Simulation summary

zincblende GaP, interstitial hafnium (Hfᵢ) diffusion, +4 charge state; HSE06; migration barrier (in all three dimensions): 2.40 eV
InP [F-43m], Al migration by the vacancy mechanism, zinc-blende, on In's site, paired with a vacancy of In, charge -3; HSE06; migration barrier (in all three dimensions): 2.24 eV; top of the highest hop in which the guest moves: 2.24 eV
ordered zincblende In₀.₅Ga₀.₅As, interstitial chromium (Crᵢ) diffusion, +1 charge state, unpaired electrons: 5; r2SCAN; migration barrier (within the (0 0 1) plane): 0.38 eV
3C-SiC, interstitial platinum (Ptᵢ) diffusion, neutral; HSE06; migration barrier (in all three dimensions): 2.30 eV
zincblende GaSb, interstitial manganese (Mnᵢ) diffusion, +1 charge state, unpaired electrons: 4; r2SCAN; migration barrier (in all three dimensions): 0.19 eV
GaAs [F-43m], Te migration by the vacancy mechanism, zinc-blende, on As's site, paired with a vacancy of As, charge -2; HSE06; migration barrier (in all three dimensions): 3.16 eV; top of the highest hop in which the guest moves: 3.02 eV
α-quartz GeO₂, interstitial bromine (Brᵢ) diffusion, +1 charge state; HSE06; migration barrier (along [0 0 1]): 1.00 eV
bulk 2H-WSe₂, interstitial silver (Agᵢ) diffusion, +1 charge state; HSE06 (remark: this method missed its lab check); migration barrier (within the (0 0 1) plane): 0.52 eV
BN [F-43m], Mo migration by the interstitial mechanism, zinc-blende, charge +2; HSE06; migration barrier (in all three dimensions): 1.79 eV
wurtzite ZnO, aluminum–vacancy pair moving on the zinc sublattice, -1 charge state; r2SCAN (remark: this method missed its lab check); migration barrier (within the (0 0 1) plane): 1.81 eV
polar orthorhombic HfO₂, aluminum–vacancy pair moving on the hafnium sublattice, -5 charge state; r2SCAN (remark: The guest and the vacancy have formal charges of one sign, so they may repel, and be kept together only by the definition); migration barrier (along [0 0 1]): 2.27 eV; top of the highest hop in which the guest moves: 1.32 eV; upper bound on the migration barrier (within the (0 1 0) plane): 2.36 eV; upper bound on the migration barrier (in all three dimensions): 3.31 eV
LiTaO3, F migration by the interstitial mechanism, rhombohedral, charge -1; CCSD(T) embedded in RPA+ (remark: this method missed its lab check); migration barrier (in all three dimensions): 0.57 eV